Calculated properties

Sr<sub>7</sub>LaHf<sub>2</sub>V<sub>6</sub>O<sub>24</sub> (space group R-3m)
functional: DFT-PBEsol
ΔE<sub>f</sub>: -3.0 eV/atom

cesium lithium iodide Cs<sub>3</sub>Li<sub>2</sub>I<sub>5</sub> (space group Pnma)
functional: DFT-r2SCAN
density: 3.83 g/cm^3
decomposition energy ΔE<sub>d</sub> (compound minus competing phases): 19 meV atom⁻¹
cohesive energy: 2.76 eV/atom

magnesium cobalt oxide MgCo<sub>2</sub>O<sub>3</sub> (space group C2/m)
functional: r2SCAN+U
density: 5.47 g/cm^3
decomposition energy ΔE<sub>d</sub> (compound minus competing phases): 81 meV atom⁻¹

rubidium manganese iodide Rb<sub>7</sub>Mn<sub>2</sub>I<sub>11</sub> (space group C2/c)
functional: r2SCAN+U+rVV10
ΔE<sub>f</sub>: -1.4 eV/atom

cobalt iron indium oxide CoFeIn<sub>2</sub>O<sub>6</sub> (space group P3m1)
functional: r2SCAN+U
calculated direct band gap: 0.83 eV

GeMoO4 (space group Pc)
functional: DFT-r2SCAN
density: 6.34 g/cm^3
decomposition energy ΔE<sub>d</sub> (compound minus competing phases): 17 meV atom⁻¹
cohesive energy: 5.43 eV/atom
density of states at the Fermi level: 0.08 per eV per atom

Cr<sub>6</sub>CN<sub>3</sub> (space group R3)
functional: DFT-PBEsol
volume per atom: 9 Å³/atom

strontium ruthenium oxide SrRuO<sub>5</sub> (space group P6<sub>4</sub>22)
functional: DFT-r2SCAN
remark: the magnetic order is undecided
magnetization M: 0.0 μ_B/atom

Cr<sub>2</sub>GeO<sub>5</sub> (space group P2<sub>1</sub>/c)
functional: r2SCAN+U
volume per atom: 11 Å³/atom

Zn3VO5 (space group Pmn21)
functional: r2SCAN+U
volume per atom: 13 Å³/atom

Ca2Ga(CN2)2N (space group P21)
functional: DFT-r2SCAN
volume per atom: 14 Å³/atom

Hf<sub>2</sub>TeSe (space group P-6m2), (10-10) facet
functional: DFT-r2SCAN
E<sub>surf</sub>: 1.2 J/m2

ZrVSbO<sub>7</sub> (space group P-1)
functional: r2SCAN+rVV10
magnetization M: 0.0 μ_B/atom

NbV4Ga3 (space group P4/mmm)
functional: DFT-r2SCAN
ΔE<sub>f</sub>: -0.3 eV/atom

titanium niobium antimonide Ti<sub>3</sub>Nb<sub>2</sub>Sb (space group Amm2)
functional: DFT-r2SCAN
volume per atom: 18 Å³/atom

Ta-Fe-Al compound TaFeAl<sub>2</sub> (space group P-1)
functional: DFT-r2SCAN
volume per atom: 14 Å³/atom

YTiF6 (space group P-1)
functional: r2SCAN+U
remark: the magnetic order is undecided
site magnetic moment (max.): 0.73 μ_B
μ<sub>0M</sub>: 0.08 T
energy advantage of parallel spin alignment over the best alternative arrangement: 0.0 meV per magnetic atom

CoRhBi2 (space group Pmm2)
functional: r2SCAN+rVV10
magnetization M: 0.5 μ_B/atom

thallium bismuth telluride (space group R-3m)
functional: r2SCAN+rVV10
bulk modulus K: 35 GPa

Ti-Ta-Mn compound TiTaMn<sub>2</sub> (space group Fm-3m)
functional: DFT-r2SCAN
volume per atom: 14 Å³/atom

Cs-Ag-Au-Bi compound Cs<sub>3</sub>Ag<sub>2</sub>AuBi<sub>2</sub> (space group C2/m)
functional: HSEsol
magnetization M: 0.0 μ_B/atom

zinc-blende indium(III) phosphide
functional: DFT-HSE06
calculated electronic band gap: 1.4 eV
expt.: band gap 1.35 eV (sphalerite, at Γ)

zirconium dioxide (space group P4/n)
functional: DFT-r2SCAN
magnetization M: 0.0 μ_B/atom

CuMgMo2N3 (space group Pm)
functional: DFT-r2SCAN
density: 7.53 g/cm^3
decomposition energy ΔE<sub>d</sub> (compound minus competing phases): 52 meV atom⁻¹
cohesive energy: 5.17 eV/atom
density of states at the Fermi level: 0.16 per eV per atom

La3InO6 (space group R-3)
functional: DFT-r2SCAN
density: 6.17 g/cm^3
decomposition energy ΔE<sub>d</sub> (compound minus competing phases): 31 meV atom⁻¹
cohesive energy: 6.32 eV/atom

K<sub>3</sub>TiMn<sub>2</sub>P<sub>3</sub>S (space group Cm), (010) facet
functional: r2SCAN+rVV10
E<sub>surf</sub>: 0.6 J/m2

iron tungsten chloride FeWCl<sub>5</sub> (space group Ama2)
functional: r2SCAN+U+rVV10
ΔE<sub>f</sub>: -1.1 eV/atom

Y3ScSi3 (space group R3c)
functional: DFT-r2SCAN
magnetization M: 0.0 μ_B/atom

MgRu5 (space group P63/mcm)
functional: DFT-r2SCAN
volume per atom: 14 Å³/atom

LiMnGa<sub>2</sub>O<sub>4</sub>(OH)<sub>6</sub> (space group P31m)
functional: DFT-r2SCAN
density: 2.83 g/cm^3
cohesive energy: 4.09 eV/atom

Mg<sub>9</sub>Sb<sub>4</sub>As<sub>2</sub> (space group C2/m)
functional: HSE06+D3
calculated direct band gap: 1.51 eV
density: 3.95 g/cm^3
decomposition energy ΔE<sub>d</sub> (compound minus competing phases): 44 meV atom⁻¹

scandium thiophosphate (space group P2<sub>1</sub>/c)
functional: DFT-r2SCAN
volume per atom: 26 Å³/atom